rev-vdW-DF2 predicts that a single tin solute atom on a substitutional site 2.2 Å below the (0001) surface of titanium (remark: magnetic, but relaxed without spin) has a Sn z-coordinate relative to the top atoms of the clean slab (positive towards vacuum) of -2.26 Å, a Sn displacement from the ideal lattice site of 0.10 Å, a r(Sn–nearest Ti) of 2.84 Å, a net Bader charge of Sn of -1.53 e and a maximum host-atom displacement of 0.13 Å.
rev-vdW-DF2 predicts that a single Sn_N substitutional defect in the first atomic layer of TiN(100) (Sn displaced from the lattice site after relaxation) has a Sn z-coordinate relative to the top atoms of the clean slab (positive towards vacuum) of 1.66 Å, a Sn displacement from the ideal lattice site of 1.66 Å, a r(Sn–nearest Ti) of 2.84 Å, a r(Sn–nearest N) of 3.46 Å, a net Bader charge of Sn of -0.84 e and a maximum host-atom displacement of 0.15 Å.